β-MgAgSb, Bi-for-Sb substitution, on 1 of 8 sublattice sites | revPBE | density of electronic states g(E) within roughly 0.4 eV on either side of the Fermi level 0.303 states/eV per atom
TaWSe2Te2 (P3m1), Bi substituting for Se (next to 3 Ta), under +2% of biaxial strain in the (0001) plane, 1 in 8 | rev-vdW-DF2 | density of electronic states g(E) within roughly 0.4 eV on either side of the Fermi level 0.422 states/eV per atom
tetragonal ordered In0.25Al0.75As (I4/mmm, #139), Cd-for-Al substitution (site 2 of 2), on 1 of 12 sublattice sites | DFT (PBEsol) | lattice parameter a 5.395 Å | unit-cell parameter c 10.75 Å | average distance from the dopant site to its 6 nearest neighbors 2.759 Å | relative change in mean atomic volume 0.924 %
(010) monoclinic SnInAg surface (Cm, #8), slab thickness = 10.6 Å | PBE+D3(BJ) (remark: doubtful) | density of electronic states g(E) within roughly 0.2 eV on either side of the Fermi level 0.382 states/eV per atom
(100) orthorhombic SnHfO4 surface (Cmmm, #65), slab thickness = 16.9 Å | optB88-vdW | surface energy γ 1.2 J/m²
monoclinic Al2YSc3N6 (Cm, #8), C-for-N substitution (site 6 of 6), dopant: C, 8.33% | r2SCAN meta-GGA | total magnetic moment per cell 1 Bohr magnetons | maximum local spin moment 0.348 Bohr magnetons
orthorhombic W3V2ZrSi3 (Amm2, #38) | DFT (PBE) | density of electronic states g(E) within roughly 0.4 eV on either side of the Fermi level 0.599 states/eV per atom
(11-20) hexagonal AuPtBa2As2 surface (P-6m2, #187), slab thickness = 8.8 Å | vdW-DF-cx | density of electronic states g(E) within roughly 0.2 eV on either side of the Fermi level 0.583 states/eV per atom
(11-20) trigonal GaInNAs surface (P3m1, #156), slab thickness = 7.5 Å | PET-OMat-S (machine-learned potential) | surface energy γ 0.4 J/m²
MnS2 (Fd-3m), (001) surface, 7.0 Å film | DFT (PBEsol) | density of electronic states g(E) within roughly 0.2 eV on either side of the Fermi level 0.507 states/eV per atom | spin polarization near EF 2.60 % | maximum local spin moment 2.622 Bohr magnetons
GaAlPAs (P3m1), (11-20) surface, 9.8 Å film | DFT (PBEsol) | E_vac − E_VBM 5.3 eV
(100) orthorhombic Ga2InP3 surface (Imm2, #44), slab thickness = 7.9 Å | PET-OMAD-S (machine-learned potential) | surface energy γ 0.8 J/m²